Computed values

Formula & Space group & System & Functional & Remark & Surface energy γ [J/m2] \\
\hline
AlB2As3 & I-4m2 & (100) surface, 5.3 Å film & rSCAN & doubtful: it includes the strain energy of another functional's geometry & 1.11 \\
Rh5NiIn6(001) surface & P2/m & 20.5 Å film & optB88-vdW & doubtful: it includes the strain energy of another functional's geometry & 1.12 \\
BaSrAgBi(110) surface & F-43m & 11.5 Å film & DFT-r2SCAN & - & 0.49 \\
ZrCo6Si6(10-11) surface & P6/mmm & 7.3 Å film & DFT-PBEsol & - & 2.32 \\
Bi2SSe2(010) surface & Pnma & 4.1 Å film & DFT-HSE06 & - & 0.17 \\
MnAl(101) surface & P4/mmm & 10.7 Å film & DFT-r2SCAN & doubtful: it includes the strain energy of another functional's geometry & 1.69 \\
CoCu2 & P2/m & (001) surface, 12.3 Å film & DFT-r2SCAN & - & 1.92 \\
ScZrGe(001) surface & P4/nmm & 7.5 Å film & DFT-r2SCAN & - & 1.01 \\
Cs2TlAs & Amm2 & (010) surface, 8.4 Å film & MACE-MPA-0 (machine-learned potential) & - & 0.23 \\
RuSn4(110) surface & Ccce & 11.0 Å film & DFT-HSE06 & doubtful: it includes the strain energy of another functional's geometry & 0.85 \\
Sc4AsSe4 & I4/m & (110) surface, 6.0 Å film & DFT-PBEsol & - & 1.03 \\
Ba3MnN3(0001) surface & P63/m & 10.9 Å film & DFT-r2SCAN & - & 0.48 \\